Calculated properties

crystal & symmetry & system & functional & orientationally averaged effective hole mass (harmonic average) [m0] \\
\hline
GeBi$_2$Te$_4$ & R$\bar{3}$m & - & rev-vdW-DF2 & 0.084 \\
HfPtSSe$_3$ & Cm & two-dimensional crystal, layer count 1 & PBEsol & 0.351 \\